{"formula": "Ba₃InO", "sg": "Pm3̄m, #221", "case": "+2% (001) biaxial strain", "xc": "SevenNet-l3i5 (machine-learned potential)", "cell volume per atom [A^3/atom]": 35}
{"formula": "HPbSeCl", "sg": "C2/m, #12", "case": "+3% (001) biaxial strain", "xc": "r²SCAN+rVV10", "cell volume per atom [A^3/atom]": 25}
{"formula": "HgZnSSe", "sg": "R3m, #160", "xc": "PBEsol", "K0 [GPa]": 61}
{"formula": "Mo₂PtRh", "sg": "P4/mmm, #123", "xc": "optB88-vdW", "E_f [eV atom⁻¹]": -0.3}
{"formula": "SrCaTi2N4", "sg": "P4mm", "xc": "PBEsol", "single-crystal elastic constant C13 [GPa]": 79.80, "single-crystal elastic constant C33 [GPa]": 207.5, "single-crystal elastic constant C44 [GPa]": 50.57, "νH": 0.381}
{"formula": "cubic rhenium(VI) oxide", "xc": "HSEsol", "DOS within ~0.2 eV of EF [states/eV per atom]": 0.177, "mean carrier speed at the Fermi energy [10⁵ m/s]": 10.71}
{"formula": "Nb₇Pt", "sg": "I4/mmm, #139", "xc": "HSE06", "single-crystal elastic constant C33 [GPa]": 323.5, "single-crystal elastic constant C44 [GPa]": 66.34, "νH": 0.339, "speed of sound (longitudinal, polycrystalline) [km/s]": 5.458, "polycrystalline shear wave velocity [km/s]": 2.697, "θD from the mean sound velocity [K]": 348.2}
{"formula": "Sc6CoNi3Zn2", "sg": "I4mm", "case": "-0.8% biaxial strain in the (001) plane", "xc": "optB86b-vdW", "DOS within ~0.4 eV of EF [states/eV per atom]": 0.721}
{"formula": "LiBSiS4", "sg": "I-4", "xc": "HSE06", "calculated lowest direct band-gap energy E_dir [eV]": 4.058}
{"formula": "Sr₄Cd", "sg": "Pm3̄m, #221", "xc": "HSE06", "E_f [eV atom⁻¹]": 0.0}
{"formula": "SrMgZnGa₂", "sg": "I4̄m2, #119", "xc": "HISS", "remark": "without LO-TO splitting", "highest phonon wavenumber at q = 0 (without LO–TO splitting) [cm^-1]": 241}
{"formula": "ScZrTe", "sg": "P4/nmm, #129", "xc": "MACE-MPA-0 (machine-learned potential)", "remark": "without LO-TO splitting", "highest phonon wavenumber at q = 0 (without LO–TO splitting) [cm^-1]": 210}